formula  space group  case  method  remark  result
BaCl4I4Sr3  I4mm, tetragonal  -  SevenNet-0 (machine-learned potential)  doubtful: the cell is unstable against strain in DFT  B0 27 GPa
Na2Ag2SeTe  P-6m2  -  DFT-PBEsol  -  average volume per atom 23.7 Å³/atom
GaMn2W  Fm-3m, cubic  -  DFT-PBEsol  -  lowest optical-branch frequency at the BZ center (negative for an imaginary mode) 156.4 1/cm
YRu2Cu2C  P4/mmm  -  SevenNet-0 (machine-learned potential)  -  lowest optical-branch frequency at the BZ center (negative for an imaginary mode) 57.94 1/cm
HfNNb2  P4/nmm, tetragonal  -  hybrid DFT (HSE06)  -  DOS near EF (about ±0.2 eV) 0.586 states/eV per atom
GePt3Si2TiZr2  Imm2, orthorhombic  sheared by +0.75% between the [010] and [001] axes  DFT (r2SCAN)  -  calculated band gap 1.38 eV
Ba4BrHN2  R-3m, rhombohedral  (0001) biaxial strain, ε = -0.75%  DFT-PBEsol  doubtful  static εr 79.9
AlSc2  I4/mmm, tetragonal  -  DFT-PBEsol  -  electrical resistivity at 300 K 40.7 uOhm cm
Cu2PbSb2Sr  P-3m1, trigonal  -  PET-OMat-S (machine-learned potential)  without LO-TO splitting  highest optical phonon frequency at Γ 175 1/cm
Ag2Al2GaNiTi3  Amm2, orthorhombic  -  r2SCAN+rVV10  -  average volume per atom 15.4 Å³/atom
AlIn3N4  P-43m  -  GW (G₀W₀@r2SCAN)  -  calculated band gap 1.43 eV
Hf2ScN  P63/mmc  -2.4% uniaxial strain along [11-20]  DFT-PBEsol  without LO-TO splitting  highest optical phonon frequency at Γ 523 1/cm
Ag2Cu3Al2  C2/m  -  WC  -  calculated band gap 0.00 eV
AgAu2BaZn2  P-3m1, trigonal  -  PBEsol+D3  -  average volume per atom 20.9 Å³/atom
Ag4YZr  Cmmm, orthorhombic  -  PET-OMat-S (machine-learned potential)  -  lowest optical-branch frequency at the BZ center (negative for an imaginary mode) 29.64 1/cm
AlAs3In3Sb  Pmm2, orthorhombic  at a pressure of 2 GPa  N12-SX  -  calculated band gap 0.74 eV